transition-state theory on rev-vdW-DF2//r2SCAN+rVV10 (no better than guessing on published processes) run on clean Mo(110) vs. amorphous SiO2 with 4.1 OH/nm², initial uptake of MoCl5 after the inhibitor bis(dimethylamino)dimethylsilane (100 Pa; a full layer wherever it stays), precursor at 10 Pa (remark: this method missed its lab check on sticking probabilities; first steps on ideal surfaces, not a film's selectivity; one patch of a glass that a learned potential made; the slab has a lower form; this approach missed its lab check on selectivity; uptake on Mo(110) is rough) finished: log10 of the uptake rate ratio of Mo(110) to SiO2 at 250 °C = 9.2